First-principles data

compound	space group	system	theory	enthalpy relative to the Pmn21 structure [meV/atom]
CdSiO3	C2/c	at 2 GPa	DFT-PBE	-218.6